compound & system & method & length of the new germanium–hydrogen bond in the reaction product [Å] \\
\hline
hydrogen-terminated germanium (111) with one Ge-H bond per top-layer atom & etch step (*Ge)Si(OH)3 + H2O(g) → *GeH + Si(OH)4(g) (H2O breaking the last Si-Ge back bond), computational cell spanning 1.25 nm² in the surface plane & r2SCAN+rVV10 & 1.54 \\